Calculated properties

r2SCAN+rVV10 run on AgGaI4 (I-4) finished: electrons per atom (filled shells, Ag 4d) = 9.9, band centre from the valence band top (filled shells, Ag 4d) = -2.60 eV, electrons per atom (filled shells, Ga 4s) = 1.1, band centre from the valence band top (filled shells, Ga 4s) = -7.04 eV, electrons per atom (filled shells, Ga 4p) = 1.8, electrons per atom (filled shells, I 5p) = 5.2
r2SCAN meta-GGA run on tetragonal CaPd5Bi2 (I4/mmm) finished: electrons per atom (filled shells, Pd 4d) = 9.5, band centre from the Fermi level (filled shells, Pd 4d) = -2.63 eV, electrons per atom (filled shells, Bi 6s) = 1.8, band centre from the Fermi level (filled shells, Bi 6s) = -10.94 eV, electrons per atom (filled shells, Bi 6p) = 3.1, band centre from the Fermi level (filled shells, Bi 6p) = -3.74 eV
r2SCAN meta-GGA run on orthorhombic Ba3Ga2Si2 (Immm) finished: electrons per atom (filled shells, Ba 5p) = 6.0, band centre from the Fermi level (filled shells, Ba 5p) = -13.91 eV, electrons per atom (filled shells, Ga 4s) = 1.2, band centre from the Fermi level (filled shells, Ga 4s) = -6.60 eV, electrons per atom (filled shells, Ga 4p) = 2.6, band centre from the Fermi level (filled shells, Ga 4p) = -2.67 eV
r2SCAN+U run on double perovskite La2CuIrO6 (P-1) finished: electrons per atom (filled shells, La 5d) = 1.1, band centre from the Fermi level (filled shells, La 5d) = -4.37 eV, electrons per atom (filled shells, La 4f) = 0.2, band centre from the Fermi level (filled shells, La 4f) = -3.19 eV, electrons per atom (filled shells, Cu 3d) = 9.3, band centre from the Fermi level (filled shells, Cu 3d) = -4.12 eV
r2SCAN meta-GGA run on tetragonal La2Ir4ZnP3 (P-4m2) finished: electrons per atom (filled shells, La 5d) = 2.3, band centre from the Fermi level (filled shells, La 5d) = -3.44 eV, electrons per atom (filled shells, La 4f) = 0.2, band centre from the Fermi level (filled shells, La 4f) = -2.32 eV, electrons per atom (filled shells, Ir 5d) = 7.9, band centre from the Fermi level (filled shells, Ir 5d) = -3.51 eV
r2SCAN meta-GGA run on BaRh2Sn2 (P4/nmm) finished: electrons per atom (filled shells, Sn 5p) = 2.8, band centre from the Fermi level (filled shells, Sn 5p) = -2.91 eV
r2SCAN meta-GGA run on hexagonal Hf6CrAs2 (P-62m) finished: electrons per atom (filled shells, Hf 5d) = 3.1, band centre from the Fermi level (filled shells, Hf 5d) = -2.00 eV, electrons per atom (filled shells, Cr 3d) = 5.1, band centre from the Fermi level (filled shells, Cr 3d) = -1.90 eV, electrons per atom (filled shells, As 4s) = 1.5, band centre from the Fermi level (filled shells, As 4s) = -12.03 eV
r2SCAN meta-GGA run on rhombohedral Sr3Zr2Nb2O12 (R-3m) finished: electrons per atom (filled shells, Zr 4d) = 1.8, band centre from the valence band top (filled shells, Zr 4d) = -3.06 eV, electrons per atom (filled shells, Nb 4d) = 2.5, band centre from the valence band top (filled shells, Nb 4d) = -3.78 eV, electrons per atom (filled shells, O 2p) = 5.0, band centre from the valence band top (filled shells, O 2p) = -2.10 eV